Computed values

| Compound | Symmetry | System | Method | Result | measured |
|---|---|---|---|---|---|
| YCo4In | F-43m, cubic | - | GGA-PBE | magnetic moment per atom 0.79 Bohr magnetons per atom | - |
| BaCu2S2 | C2/m, monoclinic | hydrogen at an interstitial site (H_{i}) | the study of a defect (r2SCAN, against HSE06's band edges) | ΔHf of the defect at EF = E_VBM + Eg/2 in its most favorable growth limit 1.35 eV | - |
| CsLiMoO4 | I-4, tetragonal | - | r²SCAN | mean atomic volume 20.5 Å³ per atom | - |
| Ba3BiO | Pm-3m, cubic | (110) surface plane | GGA-PBE | E_surf 0.33 J m⁻² | - |
| PbFCl-type ZrOS | - | - | r²SCAN | calculated density 5.60 g/cc; energy relative to competing phases 29 meV per atom; cohesive energy Ec 6.60 eV/atom | ZrOS (phase not stated): density = 4.87 g/cm³ |
| La2MgGe2 | P4/mbm, tetragonal | (110) surface plane | r²SCAN | E_surf 1.13 J m⁻² | - |
| Mg2GeSe4 | I-4 | (112) surface | HSE06, with the vacuum from r2SCAN+rVV10 | HSE06 ionisation potential (IP) for the lowest-energy facet 6.78 eV; HSE06 electron affinity 4.07 eV | - |
| Sc2NiGa8 | P4/mmm, tetragonal | - | r²SCAN | formation energy from the elements -0.49 eV/atom | - |